MgCaO2 in Pmmn, no. 59 was studied in r²SCAN, where its energy of formation equals -3.0 eV per atom.

TiCo3S5 in P21/c, no. 14 was studied in r2SCAN+rVV10, where its largest atomic moment equals 1.75 μB, its magnetisation equals 0.00 T, its size of the spin polarisation at Fermi level equals 0.00 % and its lead of parallel spins over the best other order equals -5 meV per magnetic atom.

Nb2O7Se in P21, no. 4 (no spin) was studied in r2SCAN+rVV10, where its volume equals 14 Å³ per atom.

PtGe in P213, no. 198 was studied in r²SCAN, where its density equals 13.48 g/cm³, its energy above competing phases equals 201 meV/atom, its cohesive energy equals 5.05 eV/atom and its states at Fermi level equals 0.26 per eV per atom.

MnInO(AsO4) in P-1 was studied in r2SCAN+U+rVV10, where its largest atomic moment equals 4.18 μB, its magnetisation equals 0.00 T and its lead of parallel spins over the best other order equals -17 meV per magnetic atom.

WNi2O5 in P-1, no. 2 was studied in r2SCAN+U, where its density equals 7.52 g/cm³ and its energy above competing phases equals 46 meV/atom.

Ni3Mn in I4/mmm, no. 139 was studied in r²SCAN, where its energy of formation equals -0.1 eV per atom.

Within r²SCAN, SnHfBaTe5 in Pmc21, no. 26 is found to have a net moment of 0.0 μB per atom.

Within r²SCAN, Mn2Si3O8 in P-4 is found to have an energy of formation of -2.6 eV per atom.

Within r²SCAN, CoMn2Y in Cmcm, no. 63 is found to have a largest atomic moment of 3.56 μB, a magnetisation of 0.00 T, a size of the spin polarisation at Fermi level of 0.00 % and a lead of parallel spins over the best other order of -106 meV per magnetic atom.

Within r2SCAN+rVV10, Cu3SF in P31c, no. 159 is found to have a density of 5.77 g/cm³, an energy above competing phases of 74 meV/atom and a cohesive energy of 3.89 eV/atom.

The (011) surface of MgAlNbWN4 in Pmma was studied in r²SCAN, where its surface energy equals 2.6 J/m².

Within r²SCAN, ZnGa2SiN4 in Pmn21 is found to have a net moment of 0.0 μB per atom.

HfCu6O8 in Fm-3m, no. 225 was studied in r2SCAN+U, where its energy of formation equals -1.4 eV per atom.

Al2FeTa in Pmm2, no. 25 was studied in r²SCAN, where its density equals 8.43 g/cm³, its energy above competing phases equals 72 meV/atom, its cohesive energy equals 5.22 eV/atom and its states at Fermi level equals 0.20 per eV per atom.

BeNi3Fe5Ti3Sc12 in R3m, no. 160 was studied in r²SCAN, where its net moment equals 0.0 μB per atom.